Calculated properties

According to r2SCAN+rVV10, an inhibitor layer of butanethiol (bound by BuSH → C4H9S* + ½ H2) on bare Ru(10-10) (0.92 nm² cell, 1.1 molecules per nm²) (remark: its electronic state is in doubt) has a mean d_S-Ru at the adsorbate-surface interface of 2.35 Å, a mean net Bader charge of the largest adsorbed fragment per molecule of -0.28 e and a Δμ per cell vs. the uninhibited surface (positive for positive end outward) of 0.41 e Å.